r²SCAN with half a core hole gives an O atom (neighbours Ga at 1.87 Å (which has 4 O), Zn at 1.96 Å (4 O), In at 2.04 Å (5 O)) in low-density amorphous InGaZnO4 (5.24 g/cm³) (defect-free quenched configuration #3, spectral broadening 1 eV, measured ZnO peak used as the energy calibration standard) (remark: not checked against measurements; a learned potential made the glass) an O K-edge XANES peak cross-section (only peak) of 1.22 Mb.